First-principles data

Mn2Co2Pd2GaAl (space group P-4m2) | DFT (r2SCAN) | bare Drude plasma energy 5.69 eV | energy of the lowest-lying plasmon 15.56 eV | solar-weighted absorptance of an optically thick sample 45 % | T_vis of a 10 nm film 23 % | energy width ΔE of the hyperbolic window 0.00 eV | mean ε2 over 800–2500 nm (interband only, no Drude term) 5.9
LaAgSe2 (space group P21/c) | r2SCAN+rVV10 shifted to the HSE06 gap | theoretical absorption edge offset above E_g 0.07 eV | photon energy at which the direct absorption coefficient reaches 10 μm⁻¹ 2.81 eV | direct-transition absorption coefficient α(589 nm) 2.7 per μm | ideal PCE at 0.5 μm absorber thickness (direct transitions only) 24.4 %
Hf2RhGa2 (space group P4/mbm, #127) | DFT (r2SCAN) | mean ε2 over 800–2500 nm (interband only, no Drude term) 27
Bi2NiGeO6 (space group R3, #146) | r2SCAN+U | effective mass of holes in the a–b plane 2.9 m_0 | m_h* along c 8.9 m_0
Co2PtS4 (space group Fd-3m, #227) | DFT (r2SCAN) | Co-3d N(E_F) per eV per Co atom 0.55 | Pt-5d N(E_F) per eV per Pt atom 0.63 | S-3p N(E_F) per eV per S atom 0.31
C10H18N8NiO2 (space group P-1, #2) | r2SCAN+rVV10 | number of electrons in occupied 3d states per Ni atom 8.5 | Ni 3d-band center vs. VBM (occupied states) -1.50 eV | number of electrons in occupied 2p states per C atom 2.8 | C 2p-band center vs. VBM (occupied states) -5.84 eV | number of electrons in occupied 2p states per O atom 4.4 | O 2p-band center vs. VBM (occupied states) -4.19 eV
Ba2Mg7 (space group R-3m, #166) | DFT (r2SCAN) | Ba-5d N(E_F) per eV per Ba atom 1.30
Sc4CuZnAl2 (space group R-3m) | DFT (r2SCAN) | mean ε2 over 800–2500 nm (interband only, no Drude term) 18
MgInGaO4 (space group Imma, #74) | DFT (r2SCAN) | ⟨q_Bader⟩(Mg) 1.75 e | ⟨q_Bader⟩(In) 1.94 e | ⟨q_Bader⟩(Ga) 1.93 e | ⟨q_Bader⟩(O) -1.41 e
Y2GaSn (space group P2_1/m, #11) | DFT (r2SCAN) | atomic volume 25.7 Å^3/atom
La4Ni3Sb8 (space group P-4m2, #115) | r2SCAN+rVV10 | bare Drude plasma energy 3.37 eV | smallest principal Drude plasma energy ħω_p 0.89 eV | energy of the lowest-lying plasmon 14.46 eV | solar-weighted absorptance of an optically thick sample 44 % | T_vis of a 10 nm film 41 % | energy width ΔE of the hyperbolic window 0.00 eV
Y2Ni4GeP3 (space group P-4m2, #115) | DFT (r2SCAN) | R(450 nm) 45 % | R(550 nm) 48 % | R(633 nm) 45 % | R(650 nm) 44 %
C16H15NO4 (space group P-1) | r2SCAN+rVV10 | ⟨q_Bader⟩(C) 0.26 e | ⟨q_Bader⟩(H) 0.13 e | ⟨q_Bader⟩(O) -1.21 e | ⟨q_Bader⟩(N) -1.34 e
Rb3Ce2HgS6 (space group C2/m, #12) | r2SCAN+rVV10 | nearest-neighbour Hg–S distance 2.49 Å | nearest-neighbour Ce–S distance 2.73 Å | nearest-neighbour Rb–S distance 3.24 Å
SrCuBiSb (space group P4/nmm, #129) | r2SCAN+rVV10 | real dielectric function ε_1(633 nm) -0.95 | imaginary part of the dielectric function at 633 nm 3.6
Ba3ZrV2O9 (space group C2, #5) | r2SCAN+U | size of the V NMR quadrupolar coupling C_Q 3.55 MHz | maximum vanadium nuclear quadrupole resonance (NQR) frequency 0.755 MHz
Zr2CoZn (space group P4/mmm, #123) | DFT (r2SCAN) | bare Drude plasma energy 2.84 eV | smallest principal Drude plasma energy ħω_p 2.25 eV | energy of the lowest-lying plasmon 14.78 eV | solar-weighted absorptance of an optically thick sample 46 % | T_vis of a 10 nm film 23 % | energy width ΔE of the hyperbolic window 0.00 eV
C19H18O (space group C2) | r2SCAN+rVV10 | nearest-neighbour C–H distance 1.08 Å | nearest-neighbour C–O distance 1.24 Å | C–C nearest-neighbor distance 1.35 Å
Ca4ZnGa2 (space group R-3m, #166) | DFT (r2SCAN) | energy width ΔE of the hyperbolic window 0.00 eV | mean ε2 over 800–2500 nm (interband only, no Drude term) 32
Fe2IrPd (space group Pmmm, #47) | DFT (r2SCAN) | ΔH_f -0.15 eV atom⁻¹
TlCrP2O7 (space group P2_1/c, #14) | r2SCAN+U | hole effective mass along [010] 14 m_0 | hole effective mass m_h* at 2° from [001] 19 m_0 | hole effective mass m_h* at 2° from the (100) normal 33 m_0
La3Ru4P4 (space group Immm, #71) | DFT (r2SCAN) | bare Drude plasma energy 2.84 eV | smallest principal Drude plasma energy ħω_p 1.91 eV | energy of the lowest-lying plasmon 16.08 eV | solar-weighted absorptance of an optically thick sample 48 % | T_vis of a 10 nm film 25 % | energy width ΔE of the hyperbolic window 0.00 eV
Ca5ScAg6 (space group Cmmm, #65) | DFT (r2SCAN) | theoretical E_gap 0.00 eV
SrAg2F8 (space group I422, #97) | DFT (r2SCAN) | m_e* 4.90 m_0
VAuAl (space group P4/nmm, #129) | DFT (r2SCAN) | ⟨q_Bader⟩(V) 0.18 e | ⟨q_Bader⟩(Au) -1.35 e | ⟨q_Bader⟩(Al) 1.18 e
MnCr2Se4 (space group C2/m, #12) | DFT (r2SCAN) | second-order elastic constant C11 92.6 GPa | second-order elastic constant C12 31.6 GPa | second-order elastic constant C13 39.7 GPa | second-order elastic constant C22 132 GPa | second-order elastic constant C23 44.4 GPa | second-order elastic constant C33 111 GPa
GaAl3O6 (space group R-3) | DFT (r2SCAN) | pressure coefficient of the band gap dE_g/dP 47.7 meV/GPa | theoretical hydrostatic deformation potential of the gap (dE_g/dlnV) -12.0 eV | theoretical dE_g^dir/d ln V -12.0 eV | hydrostatic bulk modulus 251 GPa
Ca3Zn4Ga2 (space group C2/m, #12) | DFT (r2SCAN) | R(450 nm) 54 % | R(550 nm) 64 % | R(633 nm) 72 % | R(650 nm) 72 %
Y12Ni6Te (space group Im-3, #204) | DFT (r2SCAN) | number of electrons in occupied 5p states per Te atom 4.6 | tellurium 5p band centre (filled states only, Fermi level at zero) -4.30 eV
SrYAgSe3 (space group Pnma, #62) | r2SCAN+rVV10 | valence-band separation E_v1 − E_v2 0.00 eV
Ca2SbSe (space group C2/m) | r2SCAN+rVV10 | R(450 nm) 18 % | R(550 nm) 25 % | R(633 nm) 38 % | R(650 nm) 40 %
YHg (space group Pm-3m) | DFT (r2SCAN) | Drude plasma frequency 4.80 eV | root mean square (RMS) electron velocity on the Fermi surface 5.77 ×10⁵ m/s | ρλ 12.9 ×10⁻¹⁶ Ω m²